First-principles data

Formula	Symmetry	Functional	Result
TiNbNi2Si4	P4mm	DFT-r2SCAN	DOS at the Fermi level 0.41 per eV per atom
ordered ScGa0.25Al0.75	R-3m	DFT-r2SCAN	ε_2 at 0.5 eV excluding the intraband (Drude) term 9.0; ε_2 at 0.75 eV excluding the intraband (Drude) term 14; ε_2 at 1 eV excluding the intraband (Drude) term 19; ε_2 at 1.25 eV excluding the intraband (Drude) term 24; ε_2 at 1.5 eV excluding the intraband (Drude) term 39; ε_2 at 2 eV excluding the intraband (Drude) term 29
ZrZn2Sn	P4/mmm	DFT-r2SCAN	CIE 1976 lightness 78; CIELAB red-green coordinate a* -2; CIELAB b* -1; chroma (C*_ab) 2
Ti5FeCo4	P4/mmm	DFT-r2SCAN	second-order elastic constant C11 274 GPa; second-order elastic constant C12 91.4 GPa; second-order elastic constant C13 91.0 GPa; second-order elastic constant C33 277 GPa; second-order elastic constant C44 87.1 GPa; second-order elastic constant C66 87.7 GPa